DFT results

crystal  space group  system  functional  remark  result
antipolar orthorhombic (Pbca) HfO2 with Y on 12.5% of the cation sites and compensating vacancies on 3.12% of the O sites, with the dopants clustered on neighbouring sites  -  stress-free, Hf28Y4O62 cell  DFT-r2SCAN  -  shortest edge of the pseudocubic cell 5.053 Å; middle edge of the pseudocubic cell 5.127 Å; longest edge of the pseudocubic cell 5.243 Å
W substituting for Ru at the Σ5 (210)[001] symmetric tilt grain boundary in CsCl-type RuAl  -  2.51 solute atoms per nm²  r2SCAN + Landauer transport  this method missed its lab check on pure metals' clean boundaries; the solute changed the boundary's structure; may not be converged  specific resistance added to the clean boundary's 1.26 fΩ m²; specific resistance 3.06 fΩ m²; mean electron reflection probability 80.4 %; Landauer conductance per area 0.2624 ×10¹⁵ S/m²
adsorbed OH on bare Cu(110)  -  coverage 0.93 per nm², intact  rev-vdW-DF2  -  shortest bond from adsorbate O to surface Cu 1.95 Å
Al (aluminum)  Fm-3m  Ga_Al center  PBEsol on r2SCAN geometries  not checked against measurements  solution energy (against bulk Ga) 0.07 eV
GaN(10-10) with one F on each top Ga and one H on each top N, after 4.1 N per nm² are each replaced by 3 F  -  reaction N(surface) + 3 HF(g) → 3 F(surface) + NH3(g), 0.99 nm² cell  rev-vdW-DF2//r2SCAN+rVV10  not checked against measurements  mean reaction energy (from zero up to this coverage) -1.31 eV; mean reaction energy (from 3.0 per nm² up to this coverage) -1.47 eV
rutile tin dioxide  -  Sb_Sn–Zn_Sn, charge 0, spin 1/2, about Cs symmetry, nucleus: Sb with 6 O at 1.94 to 2.03 Å, part of the defect, 4.99 Å from the atom with the most spin  r2SCAN on HSE06 geometries  the isotropic part lacks core polarization; in a test radical the isotropic part was over 25% off the all-electron value  isotropic ¹²¹Sb hyperfine coupling a -1.18 MHz; axial ¹²¹Sb hyperfine coupling b (A∥ = a + 2b) 0.14 MHz
C2H6 adsorbed on fluorinated bixbyite Y2O3(111), with 3.1 bridging F per nm²  -  coverage 0.52 per nm², intact  r2SCAN+rVV10  -  deformation energy of the surface 0.01 eV; deformation energy of the adsorbate 0.01 eV; interaction energy of the deformed adsorbate and surface -0.49 eV; nonlocal dispersion term of the adsorption energy -0.22 eV
Ti substitution for Rh at the coincidence-lattice interface between RhAl(110) and O-terminated α-quartz SiO2(0001)  -  one solute atom per 1.25 nm², matched at 10:6 surface cells, rotated by 0°, SiO2 strained by 0.9% and -1.1%  DFT-r2SCAN  not checked against measurements; an idealized interface, with no sites tried inside the SiO2; the partner has distorted  segregation energy from a substitutional site in bulk RhAl (negative if bound) (most stable site) -4.85 eV
monoclinic ZrO2  P21/c  Cl on O's site next to Y on Zr's site, charge +1, spin 1/2, on the O site with 3 Zr at a mean 2.09 Å, about C1 symmetry, nucleus: Y with 6 O at 2.17 to 2.36 Å and 1 Cl at 2.74 Å, part of the defect, 3.76 Å from the atom with the most spin  PBEsol on HSE06 geometries  this charge is never the stable one  net spin on the atom (in its Voronoi cell) -0.001 electrons
SiH3SiHSiH3 adsorbed on Cl-precovered (8.9 nm⁻²) Si-terminated Mo3Si(110)  -  1.35 nm² cell  RPBE//rev-vdW-DF2  the same calculation in rev-vdW-DF2 missed its lab check on clean surfaces; the layer rearranges into a higher form than its reference, and a lower one may exist  formation energy (against SiH4(g) and H2(g)) 2.39 eV
gas-phase dissociative ionization e⁻ + Sn(iPr)(NMe2) → Sn(iPr) + NMe2⁺ (rearranged) + 2 e⁻  -  -  ωB97M-V//ωB97X-D3(BJ)  not checked against measurements  thermochemical threshold energy at 0 K 8.45 eV
polar orthorhombic (Pca21) HfO2 with Ti on 6.25% of the cation sites  -  (001) film at +1% biaxial strain, one quasi-random Hf30Ti2O64 cell, lowest unconstrained path found for polarization reversal in 32 formula units  HSE06 on r2SCAN+rVV10 geometries  not checked against measurements; the path passes a structure below both polar states; the saddle is unconfirmed  switching barrier 5.6 meV per formula unit
corundum (alumina)  -  Ga_Al–Cu_i, charge 0, spin 1/2, about C3 symmetry, nucleus: O with 3 Al at 1.84 to 2.04 Å and 1 Ga at 1.92 Å, 1.92 Å from the atom with the most spin, mean of 3 alike  DFT-HSE06  this charge is never the stable one  isotropic ¹⁷O hyperfine coupling a -39.4 MHz; axial ¹⁷O hyperfine coupling b (A∥ = a + 2b) -5.78 MHz; quadrupole coupling eQVzz/h of ¹⁷O 2.82 MHz; field-gradient asymmetry η 0.15; net spin on the atom (in its Voronoi cell) 0.034 electrons; net s spin on the atom (in its PAW sphere) 0.004 electrons
the Si vacancy on Si-terminated MnP-type PdSi(001)  -  ideal cut, lowest-energy termination  DFT-r2SCAN  not checked against measurements; its lowest form is 2 × Si vacancy plus Si adatom; a lower path may exist; a lower form of the defect may exist; may depend on the cell's size; may not be converged with the cell's size; this ideal face wouldn't be stable in equilibrium  Vineyard attempt frequency (across [010]) 76 THz; magnitude of the saddle's imaginary frequency (across [010]) 3.1 THz
reaction SiH2Cl2* → SiHCl2* + H* on Si-terminated NbSi2(10-12) precovered with 7.8 CH3 per nm²  -  1.53 nm² cell  rev-vdW-DF2  this method missed its lab check on clean surfaces' barriers; the surface itself rearranges; it may split as it lands; the layer rearranges into a higher form than its reference, and a lower one may exist; may include a further rebuilding of the surface; the barrier may be far too high, as the top wasn't joined to the reactant; no saddle, as the path falls straight to the products  energy of the proposed path's top above the adsorbed reactant 0.68 eV
the reaction HCOOH* → COOH* + H* on Ir(111) precovered with 1.2 (EtCp) per nm²  -  1.61 nm² cell  harmonic transition-state theory on r2SCAN+rVV10//rev-vdW-DF2  the same calculation in rev-vdW-DF2 missed its lab check on clean surfaces' barriers; any barrier to entering the layer is left out  log10 of the reaction probability per collision from the gas (300 °C, if the layer doesn't block it) -2.3
GaP (gallium phosphide)  -  N_P–V_Ga, charge -3, C3v symmetry  PBEsol at r2SCAN's lattice  -  mean distance from N to 3 Ga neighbours (for the defect's N, 64-site cell, one k-point) 1.914 Å
clean Si(111) 2×2 surface with Si adatoms  -  reaction PCl3(g) → PCl2* + Cl* (dissociative adsorption; PCl2 goes to the Si adatom and Cl to the Si rest atom) at an adatom and the nearest rest atom (bare Si and bare Si), 1.54 nm² cell  rev-vdW-DF2//r2SCAN+rVV10  not checked against measurements  adsorption energy before reaction (negative if bound) -0.59 eV; reaction energy (from the separated reactants to the product) -2.50 eV
MgO (magnesium oxide)  -  O_i center, charge -2, Td symmetry, local vibrational mode: the only one, 3-fold degenerate  HSE06 at r2SCAN's lattice  its lab check passed, but had no case like this  harmonic wavenumber 830 cm-1
product complex of the gas-phase ligand exchange Rh(acac)(cod) + SiH3N(CH3)2 → Rh(N(CH3)2)(cod) + SiH3OC(CH3)(CHC(CH3)(O))  -  singlet; acac: acetylacetonate, cod: 1,5-cyclooctadiene  ωB97X-D3(BJ)  -  Si-O distance (bond that the reaction forms) 1.85 Å; Si-O Mayer bond order (bond that the reaction forms) 1.31
reaction Ru(EtCp)(dmpd)* → Ru(dmpd)* + (EtCp)* on Ru(10-11)  -  dmpd: 2,4-dimethylpentadienyl  rev-vdW-DF2  this method missed its lab check; a lower path, on which other bonds change too, may exist; DFT didn't follow the whole path  activation barrier from the adsorbed reactant 1.33 eV; energy of the transition state relative to the gas-phase reactant -0.47 eV
ligand redistribution SnCl2(g) + SiF4(g) → SnClF(g) + SiClF3(g)  -  -  transition-state theory with Eckart tunneling on ωB97M-V//ωB97X-D3(BJ)  not checked against measurements  log10 of the reaction probability per collision (100 °C, high-pressure limit) -12.6; log10 of the reaction probability per collision (200 °C, high-pressure limit) -11.0; log10 of the reaction probability per collision (300 °C, high-pressure limit) -9.9; log10 of the reaction probability per collision (400 °C, high-pressure limit) -9.2
an O vacancy with added N near the interface of amorphous Al2O3 on amorphous InGaZnO4  -  2.0 Å into the amorphous Al2O3 from interface 1  DFT-HSE06  one site in one model; the defect moves or rebonds away from this site  net spin moment (charge state +4) 1 μB; length of the N atom's shortest bond, to O (charge state +4) 1.306 Å; intrinsic atomic orbital (IAO) charge of the N atom (charge state +4) 0.13 e; largest Hirshfeld spin of one atom, on N (charge state +4) 0.50 μB
wurtzite beryllium oxide  P6_3mc  B_Be center, net spin 1 μB at charge -2 and 0 μB at charge -3, in a metastable form at charge -3  DFT-r2SCAN  it has rearranged away from the named sites; one charge is never the lowest (negative U); this method missed its lab check  transition level above valence band (-2/-3) 7.59 eV; transition level below conduction band (-2/-3) 0.97 eV
dissociation of adsorbed HF into F and H on the mixed Al/Ir-terminated (110) surface of IrAl at a precoverage of 11.7 F per nm²  -  1.02 nm² cell  harmonic transition-state theory on r2SCAN+rVV10//rev-vdW-DF2  the same calculation in rev-vdW-DF2 missed its lab check on clean surfaces' barriers; the layer has a lower arrangement that the search missed; the surface itself rearranges; counts from the reactant's rearranged layer; the top may be too high, as its layer is in a higher form than the reactant's; may include a further rebuilding of the surface; any barrier to entering the layer is left out  log10 of the reaction probability per collision from the gas (300 °C, if the layer doesn't block it) -0.2
the reaction Co(acac)2* → Co(CH3C(O)CHC(CH2)O)(acac)* + H* on Si-terminated CoSi2(111) precovered with 4.0 CH3 per nm²  -  1.49 nm² cell, acac: acetylacetonate  harmonic transition-state theory on RPBE//rev-vdW-DF2  the surface itself rearranges; may be too fast, as any rise to the separated fragments isn't counted  log10 of the reaction probability per collision from the gas (300 °C, if the layer doesn't block it) -22.6
reaction Sc(Me-amd)Cp2(g) + 3 [AlCl3]2(g) + 8 H2(g) → Al3Sc(s) + Al(Me-amd)Cl2(g) + 2 AlCp(g) + 16 HCl(g)  -  Me-amd: N,N'-dimethylacetamidinate  r2SCAN+rVV10//rev-vdW-DF2  this method missed its lab check, putting depositions too far uphill  electronic reaction energy 23.66 eV; reaction free energy with each gas at 1 bar (200 °C) 18.42 eV; reaction free energy with each gas at 1 bar (300 °C) 17.35 eV; reaction free energy with each gas at 1 bar (400 °C) 16.31 eV
clean diamond(100)-(2×1) surface with symmetric dimers  -  surface C atom (bonded to 3 C, and to O of the adsorbate; 0.1 Å above the adsorbate-free surface's top heavy atom) beside reacted EtOH (split into C2H5O (on C) and H (on C)), coverage 0.99 per nm²  r2SCAN+rVV10  other products may be lower  shortest bond length C-C 1.53 Å; longest bond length C-C 1.63 Å; bond length C-O (to the adsorbate) 1.39 Å
ordered Hf0.5Zr0.5O2  Pc  Al_Zr–Ti_Hf, an ordered alloy, in its lowest form at each charge  DFT-HSE06  the pair may not be bound; not checked against measurements  transition level above valence band (-2/-3) 5.22 eV; pressure coefficient of the transition level's height above the valence band (-2/-3) 21 meV/GPa; pressure coefficient of the transition level's depth below the conduction band (-2/-3) -10 meV/GPa
rutile germanium dioxide  P4_2/mnm  As_Ge center, charge 0, spin 1/2, about D2h symmetry, nucleus: Ge with 6 O at 1.86 to 1.91 Å, 3.45 Å from the atom with the most spin, mean of 4 alike  PBEsol on HSE06 geometries  this charge is never the stable one; the isotropic part lacks core polarization  isotropic ⁷³Ge hyperfine coupling a -25.4 MHz; axial ⁷³Ge hyperfine coupling b (A∥ = a + 2b) -0.20 MHz
amorphous ternary oxide containing gallium and zinc in a mole ratio of 5 to 1  -  O atom (neighbours Ga at 1.87 Å (which has 4 O), Ga at 1.87 Å (4 O), Zn at 1.97 Å (4 O); 2.53 Å from the defect) at an O vacancy (charge 0; the missing O was bonded to 2 Ga and 1 Zn; nearest metals Ga at 1.4 Å, Ga at 1.6 Å, Zn at 2.3 Å, Ga at 2.8 Å and Ga at 3.2 Å)  LAK ΔSCF on r2SCAN geometries  not checked against measurements; a learned potential made the glass  core-level O 1s binding-energy shift (relative to its element's mean in the defect-free film) 0.40 eV
4H-SiC  P63mc  C on Si's site next to vanadium (V, which isn't a vacancy) on Si's site, 4H polytype, charge -1, C1 symmetry, local vibrational mode: the highest of 5 found about its light atoms, mostly of atoms other than the defect's C, in a phonon gap  DFT-r2SCAN  the defect has a further local mode, which wasn't calculated  share of the mode's kinetic energy (on a C 1.67 Å from the defect's C) 0.15; share of the mode's kinetic energy (on a nearby C) 0.13; share of the mode's kinetic energy (on a C 1.69 Å from the defect's C) 0.12; share of the mode's kinetic energy (on a C 1.70 Å from the defect's C) 0.03; share of the mode's kinetic energy (on the defect's C) 0.02; share of the mode's kinetic energy (on a C 1.61 Å from the defect's C) 0.02